DFT results

## K3SeF (Pnma)
HSE06 results
ΔH_f: -1.82 eV atom⁻¹